Formula, Symmetry, System, Theory, Remark, Result
α-quartz silica, "P3₂21, #154", "defect pair of interstitial K and a C atom occupying a Si lattice site, charge 0, C1 symmetry, local vibrational mode: the highest of 3, mainly a stretch of O-C", HSE06 at r2SCAN's lattice, "its lab check passed, but had no case like this", harmonic wavenumber ν̃ 1392 cm^-1
pristine Si(001)(2×1), -, "band of the Si-H stretch of SiH2 bonded to C and Si (2 modes per cell) at the reacting site after the step SiH3CH3(g) → SiH2CH3* + H* (at the two atoms of one dimer (bare Si and bare Si)), 2.4 nm² cell", PBEsol, the product may have lower forms, intensity-weighted average harmonic wavenumber 2116 cm^-1